Simulation summary

When orthorhombic SnPN3 (Amm2, no. 38) is calculated with PET-OMat-S (machine-learned potential) (remark: without LO-TO splitting), the highest optical phonon frequency at Γ is 1057 cm-1. We ran AM05 on LaPd3 (Pm-3m) (on the lattice of ScPd3) and found that its density of states within about 0.2 eV of the Fermi energy is 0.203 states/eV per atom and its mean Fermi speed is 8.372 10⁵ m/s. When Pb5Ge11 (P3m1) is calculated with DFT (LDA), the softest optical mode frequency at q = 0 (negative if unstable) is 20.85 cm-1. When gamma-titanium monohydride (P4_2/mmc, no. 131) (under 10 GPa) is calculated with PET-OMat-S (machine-learned potential), the volume per atom is 9.3 Å³/atom.